formula, case, theory, remark, quadrupole coupling C_Q of ⁶⁷Zn [MHz]
amorphous ternary oxide containing indium and zinc in a mole ratio of 1 to 5, "Zn atom (bonded to 4 O and 1 H; to 4 O without the defect; 1.76 Å from the defect) at interstitial H (charge -1; as H on metal; nearest metals Zn at 1.7 Å, Zn at 1.8 Å, Zn at 2.2 Å, Zn at 2.7 Å and Zn at 2.7 Å)", HSE06 on r2SCAN geometries, such values missed their lab check; a learned potential made the glass; usually not the lowest form at this charge, 18.9